{"compound": "surface-hydroxylated m-HfO2(-111) (2.3 OH_t and 2.3 OH_br per nm²)", "system": "C atom (in C11H19O2; bonded to 4 C; one of 2 alike) of reacted 2,2,6,6-tetramethyl-3,5-heptanedione (enol) (split into C11H19O2 (on Hf) and H (on O)), surface concentration Γ = 0.57 nm⁻²", "method": "PBEsol ΔSCF on r2SCAN+rVV10 geometries", "remark": "its lab check passed, but had no case like this; other products may be lower", "core-level C 1s binding energy (from the vacuum level of the adsorbate-free surface, calibrated to one measured line) [eV]": 290.63}
{"compound": "bare monoclinic ZrO2(-111)", "system": "C atom (bonded to H, 2 C and Mg; one of 3 alike) of intact adsorbed MgCp2, coverage 0.75 per nm²", "method": "PBEsol ΔSCF on r2SCAN+rVV10 geometries", "remark": "its lab check passed, but had no case like this; partly dissociated, with a bond stretched by over 18%", "core-level C 1s binding energy (from the vacuum level of the adsorbate-free surface, calibrated to one measured line) [eV]": 289.25}
{"compound": "α-cristobalite SiO2(101) with 4.9 single silanols per nm²", "system": "C atom (in C10H16, which has no bond to the surface; bonded to H and 3 C) of reacted Sr(C5Me5)2 (split into C10H15Sr (on O) and C10H16 (with H from the slab, with no bond to the surface)), coverage 0.61 per nm²", "method": "HSE06 ΔSCF on r2SCAN+rVV10 geometries", "remark": "its lab check passed, but had no case like this; other products may be lower", "core-level C 1s binding energy (from the vacuum level of the adsorbate-free surface, calibrated to one measured line) [eV]": 290.10}
{"compound": "bare β-Si3N4(0001)", "system": "C atom (bonded to 3 H and Pt; C-Pt 1.99 Å) of intact adsorbed Pt(MeCp)Me3, coverage 0.67 per nm²", "method": "PBEsol ΔSCF on r2SCAN+rVV10 geometries", "remark": "its lab check passed, but had no case like this; the surface is metastable, as it has a lower form; partly dissociated, with a bond stretched by over 18%; at best metastable, as a reacted form is lower", "core-level C 1s binding energy (from the vacuum level of the adsorbate-free surface, calibrated to one measured line) [eV]": 290.92}